At the DFT-PBEsol level, BaHTeI [No. 186] shows a heat of formation of -1.06 eV per atom.
According to DFT (r2SCAN), CaPtO3 [No. 182] has a heat of formation of -1.71 eV per atom.
At the PET-OMat-S+D3(BJ) (machine-learned potential) level, C16Cl8N2 [No. 2] shows a heat of formation of 0.01 eV per atom.
According to hybrid DFT (HSE06), In2SnSe [Amm2] (remark: doubtful: it includes the strain energy of another functional's geometry) has a heat of formation of -0.21 eV per atom.